SrNi3Si2 [P63/mmc], neutral Si vacancy, 36-atom cell, from the pure elements
functional: PBEsol
ΔEf: 2.84 eV

Nb3Ru5B2 [P4/mbm], neutral O interstitial, 40-atom cell, from the pure elements
functional: HSE06
remark: doubtful: it includes the strain energy of another functional's geometry
ΔEf: -0.41 eV

monoclinic Sn₂Ag₄SrBaS₄Se₄ [P2]
functional: r2SCAN
direction-averaged hole mass mh (harmonic mean): 0.400 m0
ΔH_mix relative to BaAg₂SnS₂Se₂ (C2) and SrAg₂SnS₂Se₂ (C2): -0.406 meV atom⁻¹

orthorhombic Ru₄OsCrV₆ [Immm]
functional: PBEsol
mean atomic volume: 12.9 Å^3/atom